First-principles data

| Compound | Space group | Theory | Mean atomic volume [Å³/atom] |
|---|---|---|---|
| RaCd2Bi2 | P-3m1 | PET-MAD-S 1.6 (machine-learned potential) | 36.4 |
| Hg2MgS6Zn3 | Cm, #8 | MACE-MPA-0 (machine-learned potential) | 22.9 |